Simulation summary

GGA-PBE gives Fe2NiPt2 (I4mm) a density of states within about 0.2 eV of the Fermi energy of 0.864 states/eV per atom, a spin polarization around the Fermi energy of -38.35 % and a maximum local spin moment of 2.804 Bohr magnetons.
WC predicts that Hg3Li (P63/mmc) (under biaxial strain of +2.4% in the (0001) plane) has a density of states within about 0.2 eV of the Fermi energy of 0.279 states/eV per atom.
r²SCAN predicts that Nb2Ru5Ta2Ti (P4/mmm) has a density of states within about 0.2 eV of the Fermi energy of 0.816 states/eV per atom.
rev-vdW-DF2 gives BiGe2SbSe5 (R3m) a density of states within about 0.2 eV of the Fermi energy of 0.101 states/eV per atom.
optB88-vdW gives ReS4W (P-6m2) a density of states within about 0.2 eV of the Fermi energy of 0.584 states/eV per atom.
GGA-PBEsol gives Co4HfNbSi4 (Cmmm) (under biaxial strain of +1.6% in the (010) plane) a density of states within about 0.2 eV of the Fermi energy of 0.582 states/eV per atom.
GGA-PBE gives Cu3LaSn2 (P6/mmm) a density of states within about 0.2 eV of the Fermi energy of 0.505 states/eV per atom.
GGA-PBEsol gives HfZrCrN3 (Imm2) (at 8 GPa) (remark: doubtful) a density of states within about 0.2 eV of the Fermi energy of 0.409 states/eV per atom.
LDA+SOC gives AgCl2Cu (P4/mmm) (using the NaAgCl2 cell parameters) (remark: doubtful) a density of states within about 0.2 eV of the Fermi energy of 0.061 states/eV per atom.
GGA-PBEsol gives Pt3Zn3Sn2 (Pmm2) (-2% biaxial strain in the (010) plane) a density of states within about 0.2 eV of the Fermi energy of 0.344 states/eV per atom and a mean in-plane stress (negative in compression) of -3.147 GPa.
TPSS predicts that AlB2-type CaGa2 has a density of states within about 0.2 eV of the Fermi energy of 0.470 states/eV per atom and a mean magnitude of the group velocity on the Fermi surface of 5.818 10⁵ m/s.
GGA-PBE gives AsINiPt (P3m1) (using the PdPtAsI cell parameters) a density of states within about 0.2 eV of the Fermi energy of 0.733 states/eV per atom and a mean magnitude of the group velocity on the Fermi surface of 2.799 10⁵ m/s.
PW91 predicts that BiCuSe2 (R3m) has a density of states within about 0.2 eV of the Fermi energy of 0.419 states/eV per atom and a mean magnitude of the group velocity on the Fermi surface of 4.167 10⁵ m/s.
LDA predicts that CuHg3 (P63/mmc) has a density of states within about 0.2 eV of the Fermi energy of 0.300 states/eV per atom.
GGA-PBEsol predicts that CaSi2Tl2 (P4mm) (under biaxial strain of -0.5% in the (110) plane) (remark: doubtful) has a density of states within about 0.2 eV of the Fermi energy of 0.240 states/eV per atom.
r2SCAN+rVV10 predicts that Se2Te2WZr (P2/m) has a density of states within about 0.2 eV of the Fermi energy of 0.513 states/eV per atom.
GGA-PBE gives a nanosheet of NbS2Se2Ta (uniaxial strain of -2% parallel to the shortest primitive vector) a density of states within about 0.2 eV of the Fermi energy of 0.522 states/eV per atom.
optB88-vdW gives AlAu2Co (P3m1) (external pressure of 2.5 GPa) a density of states within about 0.2 eV of the Fermi energy of 0.633 states/eV per atom, a mean magnitude of the group velocity on the Fermi surface of 3.875 10⁵ m/s, a spin polarization around the Fermi energy of -31.79 % and a maximum local spin moment of 1.056 Bohr magnetons.
GGA-PBEsol gives BaHgP2Sr (P3m1) (using the BaSrHgAs2 cell parameters) (remark: doubtful) a density of states within about 0.2 eV of the Fermi energy of 0.159 states/eV per atom.
vdW-DF2 predicts that CaY6Li (P-6m2) has a density of states within about 0.2 eV of the Fermi energy of 2.052 states/eV per atom, a Hill shear modulus of 12.70 GPa, an E_VRH of 33.75 GPa, a C11 of 53.45 GPa, a C12 of 27.66 GPa and a C13 of 18.15 GPa.
GGA-PBEsol predicts that cubic perovskite BaMoO3 (under biaxial strain of +2% in the (110) plane) (remark: doubtful: the k-mesh, or the interpolation on it, may be too coarse) has a density of states within about 0.2 eV of the Fermi energy of 0.391 states/eV per atom.
LAK gives HfN3TiZr (P3m1) (under biaxial strain of +1.5% in the (0001) plane) a density of states within about 0.2 eV of the Fermi energy of 0.356 states/eV per atom.
revPBE predicts that a nanosheet of Se4SnZr (-0.8% equibiaxial in-plane strain) has a density of states within about 0.2 eV of the Fermi energy of 0.189 states/eV per atom.
LDA predicts that GeNi3PtSi3 (Pm) (under biaxial strain of +2% in the (010) plane) has a density of states within about 0.2 eV of the Fermi energy of 0.334 states/eV per atom.
r²SCAN gives rocksalt NV a density of states within about 0.2 eV of the Fermi energy of 0.847 states/eV per atom and a mean magnitude of the group velocity on the Fermi surface of 4.343 10⁵ m/s.
GFN1-xTB (tight binding) gives Si (Pm-3m) a density of states within about 0.2 eV of the Fermi energy of 0.630 states/eV per atom and a mean magnitude of the group velocity on the Fermi surface of 8.106 10⁵ m/s.
GGA-PBE predicts that Ag3Pd3Sn2 (Pmm2) (under biaxial strain of +1% in the (001) plane) has a density of states within about 0.2 eV of the Fermi energy of 0.393 states/eV per atom and a mean in-plane stress (negative in compression) of 1.120 GPa.
GGA-PBEsol gives α-Mg (under biaxial strain of -2.4% in the (11-20) plane) a density of states within about 0.2 eV of the Fermi energy of 0.382 states/eV per atom and a mean in-plane stress (negative in compression) of -1.933 GPa.
r2SCAN+rVV10 predicts that GeSb2Te4 (R-3m) (remark: doubtful) has a density of states within about 0.2 eV of the Fermi energy of 0.307 states/eV per atom.
GGA-PBEsol predicts that Ag6AuPd (P4/mmm) has a density of states within about 0.2 eV of the Fermi energy of 0.234 states/eV per atom.
LAK gives Ba2AsTaO6 (P4/mmm) (on the lattice of Ba2SbTaO6) a density of states within about 0.2 eV of the Fermi energy of 0.046 states/eV per atom.
PW91 gives AgCaGaSb2 (P3m1) (under biaxial strain of -2% in the (0001) plane) a density of states within about 0.2 eV of the Fermi energy of 0.284 states/eV per atom.